Compound & Symmetry & System & Theory & Lowest Γ-point phonon frequency excluding acoustic modes (imaginary reported as negative) [cm^-1] \\
\hline
Sr$_2$Bi$_2$O$_7$ & Imma & -1.6% strain applied along the [001] axis & GGA-PBEsol & 35.81 \\
β1-Cu3Al & Fm-3m & -1.5% uniaxial strain along [111] & BLYP & 138.3 \\